Computed values

bare NiAl(110), surface Al atom (bonded to 6 Ni and 2 Al, and to O of the adsorbate; 0.4 Å above the adsorbate-free surface's top heavy atom) beside intact adsorbed SiMe3(OMe), coverage 1.08 per nm²; r2SCAN+rVV10; smallest bond length d(Al–Ni) 2.50 angstrom; distance from Al to its farthest bonded Ni neighbor 2.82 angstrom; d_min(Al–Al) 2.87 angstrom; d_max(Al–Al) 2.90 angstrom; interatomic distance of the Al-O bond (substrate to adsorbate) 2.08 angstrom